Compound & Case & Method & Remark & C_Q(²H) [MHz] & EFG asymmetry parameter η \\
\hline
underdense amorphous InGaZnO4 of density 5.24 g/cm³ & H atom (of a hydroxyl; nearest O at 0.974 and 1.95 Å; its O has In at 2.12 Å (which has 6 O), In at 2.22 Å (5 O)) at interstitial H (charge -1; as a hydroxyl; nearest metals In at 2.4 Å, In at 2.5 Å, Zn at 2.6 Å, Zn at 2.8 Å and Ga at 3.1 Å) & DFT-r2SCAN & such values missed their lab check, which had only other elements; a learned potential made the glass; metals trap two of the electrons, and in HSE06 such forms are almost never as stable as charge +1; includes a lasting rearrangement of the glass & 0.269 & 0.08 \\